Calculated properties

Crystal, Symmetry, Case, Method, Remark, Result, expt.
HfZr2Ta3N6, Pmm2, +1% biaxial strain in the (010) plane, PET-MAD-S 1.6 (machine-learned potential), -, "energy relative to the unstrained cell 3.925 meV/atom; mean in-plane stress, positive in tension 5.421 GPa", -
Co2FeMg, "Fm-3m, no. 225", -, LDA (VWN), -, magnetic moment 1.19 μB/atom, -
Na2CdSi, F-43m, -, DFT (LDA), -, longitudinal speed of sound in a polycrystal 4.264 km/s; transverse speed of sound in a polycrystal 2.369 km/s; elastic Debye temperature 294.0 K, -
Pb2ZnSeTe2, P3m1, at 6 GPa, DFT (r2SCAN), -, change in volume -15.57 %, -
SnMgO2, "P4mm, no. 99", at 4 gigapascals, r2SCAN+D3(BJ), -, computed band gap 1.32 eV, -
14H-SiC, P3m1, -, PET-OMAD-S (machine-learned potential), -, formation energy -0.27 eV/atom, "SiC (3C, F-43m): formation enthalpy = -62.7 kJ/mol (298 K)"
ZrTaC, "R3m, no. 160", at the lattice parameters of TiTaC, DFT-PBEsol, -, computed band gap 0.00 eV, -
NiCl2 (nickel dichloride), "P-3m1, no. 164", -, DFT (LDA), -, lowest optical phonon at the zone centre (negative if imaginary) 184.6 cm⁻¹, -
Mg4SSe2Te, "Pmm2, no. 25", -, PET-OMAD-S+D3(BJ) (machine-learned potential), -, volume 25.9 Å³/atom, -
TiTaMo2, P4/mmm, on the lattice of TiTaRu2, DFT-PBE, -, "density of states within about 0.2 eV of the Fermi level 1.111 states/eV per atom; mean Fermi velocity 4.811 10⁵ m/s; Drude plasma energy (mean over directions) 8.033 eV; Drude plasma energy (in the basal plane) 8.106 eV; Drude plasma energy (along c) 7.885 eV; resistivity times mean free path, ρλ (mean over directions) 4.980 10⁻¹⁶ Ω m²", -
Ba2TaTiO6, "Fm-3m, no. 225", -, DFT-PBE, -, bulk modulus 163 GPa, -
Mo2STe3, "P3m1, no. 156", -, DFT-PBE, doubtful: it includes the strain energy of another functional's geometry, formation energy -0.33 eV/atom, -
w-BN, P63mc, +1.5% biaxial strain in the (0001) plane, DFT (r2SCAN), -, lowest optical phonon at the zone centre (negative if imaginary) 483.6 cm⁻¹, -
Co2Pd5Zn2Ga, "C2/m, no. 12", -, DFT-PBE, -, largest spin moment on one atom 1.740 μB, -
ZrGeSi4N8, "Pm, no. 6", -2.4% biaxial strain parallel to (001), DFT-PBE, doubtful, hole mass (harmonic mean over directions) 1.403 m_e, -
C, -, "sheet, +1.2% uniaxial strain in its plane, at right angles to a shortest lattice vector", DFT-PBE, -, lowest optical phonon at the zone centre (negative if imaginary) 870.8 cm⁻¹, -
Na6CSe, "Pmmm, no. 47", -, WC, -, lowest optical phonon at the zone centre (negative if imaginary) -61.16 cm⁻¹, -
Ti2Si3C5, "P3m1, no. 156", under uniaxial strain of +1% in the [0001] direction, DFT-PBEsol, doubtful, electron effective mass 0.94 m_e, -
Li2TiMoO6, "R-3, no. 148", -, SevenNet-l3i5 (machine-learned potential), -, lowest optical phonon at the zone centre (negative if imaginary) -198.5 cm⁻¹, -
Bi2Se, P-3m1, +2% biaxial strain in the (10-10) plane, DFT-PBE, -, "mean in-plane stress, positive in tension 0.982 GPa", -
AlTaO4 (aluminium tantalate), "C2/m, no. 12", under uniaxial strain of +3% in the [010] direction, HSE06@PBE, -, computed band gap 5.87 eV, -
germanium-IV, -, -2% biaxial strain parallel to (111), PET-OMat-S (machine-learned potential), -, "energy relative to the unstrained cell 6.471 meV/atom; mean in-plane stress, positive in tension -2.571 GPa", -
Hf2GaAl, "Cmmm, no. 65", -1% biaxial strain parallel to (010), PET-OMAD-S (machine-learned potential), -, volume 18.0 Å³/atom, -
Na2BaMgPNO8, "P3, no. 143", -, WC, doubtful, hole mass (harmonic mean over directions) 3.089 m_e, -